Computed values

We ran GGA-PBEsol on RbK₂SnSb₃ (Cm, no. 8) and found that its heat of formation is -0.4 eV per atom.

When AgCu₂GaS₄ (Pmn2₁, no. 31) is calculated with DFT-LDA (remark: doubtful: it includes the strain energy of another functional's geometry), the heat of formation is -0.4 eV per atom.

We ran revTPSS on LaPd₃RhHg (R3m, no. 160) and found that its heat of formation is -0.5 eV per atom.

We ran PET-MAD-S 1.6 (machine-learned potential) on FrPbBi (Imm2) (remark: doubtful: it relaxed to a cell whose proportions differ from the given one's by over 8%) and found that its heat of formation is -0.3 eV per atom.

When La₄Zr₃TiSi₄ (I-42m, no. 121) is calculated with PET-OMAD-S (machine-learned potential), the heat of formation is -0.6 eV per atom.

We ran r²SCAN on HfTiVSe₆ (Cm, no. 8) (remark: doubtful: it includes the strain energy of another functional's geometry) and found that its heat of formation is -1.2 eV per atom.

We ran GGA-PBEsol on InGa₂BAs₄ (R3m, no. 160) and found that its heat of formation is 0.0 eV per atom.

We ran DFT-LDA on Mg₂Cd₄Y₃Ag₃ (Imm2, no. 44) (remark: doubtful: it includes the strain energy of another functional's geometry) and found that its heat of formation is -0.3 eV per atom.

We ran GGA-PBEsol on La2InGa (Fm-3m) and found that its heat of formation is -0.5 eV per atom.

We ran HSE on Nb₃Ga₂C (P4₁32, no. 213) (remark: doubtful: it includes the strain energy of another functional's geometry) and found that its heat of formation is -0.6 eV per atom.

When Cs2SnCl4I2 (I4/mmm) is calculated with r²SCAN, the heat of formation is -1.6 eV per atom.

When Ga2AlAs3 (Cc) is calculated with MACE-MPA-0 (machine-learned potential), the heat of formation is -0.4 eV per atom.

When SrScAgTe₃ (Cmcm, no. 63) is calculated with GGA-PBEsol, the heat of formation is -1.1 eV per atom.

We ran MS-PBEl on Ta2V3Sn (P63/mmc) (remark: doubtful: it includes the strain energy of another functional's geometry) and found that its heat of formation is -0.1 eV per atom.

When LuSc5IrO12 (P1) is calculated with mBEEF (remark: doubtful: it includes the strain energy of another functional's geometry), the heat of formation is -3.2 eV per atom.

As measured, CdS (ZnS type) has a formation enthalpy of -162 kJ/mol. We ran r2SCAN+D3(BJ)-ATM on CdS (R3m, no. 160) and found that its heat of formation is -0.9 eV per atom.